Simulation summary

r2SCAN+rVV10 run on germane [P2_12_12_1, #19] finished: onset energy of strong light absorption (abs. coeff. 10/μm) = 6.796 eV, reflectance R at λ = 589 nm = 6.720 %, RI at 589 nm = 1.700, absorption index k at 589 nm = 0.000, RI at 193 nm = 2.383, absorption index k at 193 nm = 0.034
DFT (PBEsol) run on Ca2N3Nb [C2/c, #15] finished: ΔHf = -1.25 eV atom⁻¹
DFT (r2SCAN) run on CSi3Sn6 [R3m, #160] finished: average volume per atom = 26.5 A^3/atom
PBEsol+D3(BJ) run on InB7P6As2 [P3m1], +0.8% biaxial strain in the (0001) plane finished: N(E) within ~0.4 eV of EF = 0.116 states/eV per atom